Calculated properties

Task: estimate the r2SCAN result for an O atom (bonded to 1 In and 2 Ga; 3.18 Å from the defect) at an O vacancy holding one H (charge -1; as H on metal; the missing O was bonded to 1 In and 2 Ga; nearest metals In at 1.5 Å, Ga at 1.7 Å, Ga at 2.7 Å, Ga at 3.5 Å and In at 3.7 Å) in amorphous In-Ga oxide (In:Ga = 1:1) (remark: such values missed their lab check; a learned potential made the glass; metals trap two of the electrons, and in HSE06 such forms are almost never as stable as charge +1).
Answer: ¹⁷O C_Q 4.25 MHz and electric field gradient asymmetry parameter 0.78

Task: estimate the r2SCAN result for a Hg atom occupying a Ga lattice site in monoclinic InGaZnO₄ (IGZO) (P2/m) (with its cations ordered, in its lowest form at each charge) (remark: one charge would lose its carrier to a band; not checked against measurements).
Answer: (+1/0) level relative to the valence band maximum -0.13 eV, pressure coefficient of the (+1/0) transition level relative to the valence band maximum -2 meV/GPa and shift per unit pressure of the (+1/0) trap depth measured from the conduction band edge, E_C − E_T 22 meV/GPa

Q: What does r2SCAN molecular dynamics give for the recoil ejection of Cl from the surface of H-terminated Si(111) (one H per surface Si) after addition of 1.7 HCl per nm² (kick along the outward normal to the Cl atom, which has 1 Cl-Si bond to the surface and lies 0.26 Å below the highest atom, 1.15 nm² cell at 0 K, one trajectory after a recoil of 4.911 eV)?
A: The normal translational energy E_n of Cl at time 10.28 fs is 3.95 eV, the normal translational energy E_n of Cl at time 22.83 fs is 2.63 eV, the normal translational energy E_n of Cl at time 38.23 fs is 1.60 eV, the normal translational energy E_n of Cl at time 55.83 fs is 0.97 eV and the normal translational energy E_n of Cl at time 80.03 fs is 0.66 eV.

Task: estimate the PBEsol result for randomly distributed substitutional Hf on Si sites in orthorhombic HfSi (hafnium monosilicide) (Pnma) (6.2 per 100 lattice sites, or 12% of the Si sites).
Answer: g(E_F), electronic density of states per atom at the Fermi level 0.49 states/(eV atom)

Task: estimate the r2SCAN-D4//ωB97X-D3(BJ) result for the gas-phase dissociative ionization e⁻ + HfCl4(thf) → HfCl3(thf) + Cl⁺ + 2 e⁻ (thf: tetrahydrofuran) (remark: not checked against measurements).
Answer: thermochemical threshold E_th(0 K) 18.19 eV

Task: estimate the one-shot HSE06 on r2SCAN+rVV10 orbitals and geometries result for a freestanding (101)-oriented tetragonal HfO₂ (P42/nmc) thin film with a thickness of 5 cation layers (indexed on a 3.6 × 3.6 × 5.2 Å cell, with 1 × (O replaced by 2 Cl) on each face per 45 Å² cell) (remark: not checked against measurements).
Answer: γ_surf (mean of both faces, relative to the crystal and free HCl and H2O at 0 K) 0.47 J/m², relative energy (references: monoclinic P21/c bulk, free HCl and free H₂O, 0 K) 286.7 meV per cation, E(parent bulk) − E(monoclinic P21/c bulk) 155.5 meV per cation, oxygen-to-chlorine substitution energy of the bare film per O replaced by 2 Cl (reactant HCl, byproduct H₂O, negative if favorable) -2.043 eV and shift in bulk-based ionization potential from the bare-slab value (averaged over both surfaces) 1.02 eV

Task: estimate the PBEsol on HSE06 geometries result for a Sn atom occupying a Zr lattice site in monoclinic zirconia (charge +1, spin 1/2, about C1 symmetry, nucleus: O with 3 Zr at 2.04 to 2.18 Å, 2.87 Å from the atom with the most spin).
Answer: ¹⁷O A_iso -3.18 MHz, ¹⁷O dipolar hyperfine coupling T (A∥ = a_iso + 2T) -9.21 MHz, ¹⁷O nuclear quadrupole coupling e²Qq/h -1.12 MHz and spin-up minus spin-down electron count in the atom's Voronoi cell 0.059 electrons

Task: estimate the r2SCAN result for a Ga atom (bonded to 5 O; to 6 O without the defect; 3.98 Å from the defect) at an O vacancy holding two H (charge 0; as two H on metals; the missing O was bonded to 3 Ga; nearest metals Ga at 1.8 Å, Ga at 2.0 Å, Ga at 2.4 Å, Ga at 2.8 Å and Zn at 3.2 Å) in amorphous 1:4:1 indium-gallium-zinc oxide (remark: not checked against measurements; a learned potential made the glass; with the core hole its sign may differ).
Answer: Ga 1s binding energy shift in the initial-state approximation, relative to the Ga mean in the pristine film 0.12 eV and initial-state Ga 1s core-level binding energy shift relative to the same atom in the defect-free structure -0.01 eV

Q: What does ωB97X-D3(BJ) give for the gas-phase protolysis Mo(CH2CHCH2)Cp(CO)2 + HCOOH → Mo(CH2CHCH2)(HCOO)(CO)2 + CpH?
A: The S(products) − S(reactants) at 298 K and 1 bar is 20.9 J/(mol K) and the zero-point energy difference (products minus reactants) is -5.6 kJ/mol.

Task: estimate the a collision-limit estimate on CCSD(T)//PBE0-D3(BJ) result for the gas-phase reaction Hf(NMe2)3(StBu) → Hf(NMe2)3 + StBu (remark: not checked against measurements).
Answer: log10 k_∞ (s⁻¹), upper bound, 200 °C -24.4, log10 k_∞ (s⁻¹), upper bound, 300 °C -16.6 and log10 k_∞ (s⁻¹), upper bound, 400 °C -11.2

Task: estimate the LAK on r2SCAN geometries result for an O atom (neighbours Ga at 1.83 Å (which has 2 O), Ga at 1.90 Å (4 O), In at 2.12 Å (5 O); 2.72 Å from the defect) at an O vacancy holding one H (charge 0; as H on metal; the missing O was bonded to 2 In and 1 Ga; nearest metals Ga at 1.9 Å, In at 2.0 Å, In at 2.3 Å, Ga at 3.3 Å and Zn at 3.4 Å) in amorphous In-Ga-Zn oxide (In:Ga:Zn = 3:2:1) (remark: not checked against measurements; a learned potential made the glass; it may ionize in a larger cell; this form is never the stable one in HSE06).
Answer: A_iso(¹⁷O) -42.1 MHz, oxygen-17 principal hyperfine parameter A of smallest magnitude -33.6 MHz, ¹⁷O hyperfine principal value (intermediate in magnitude) -34.1 MHz and largest-magnitude principal value of the ¹⁷O hyperfine tensor -58.5 MHz

Task: estimate the rev-vdW-DF2 result for an adlayer of C2H5 on Mo(110) (1.12 nm² cell) (remark: a forced packing, past saturation).
Answer: average formation energy per adsorbate with respect to CH₄ and H₂ gases, 9.8 adsorbates/nm² 1.64 eV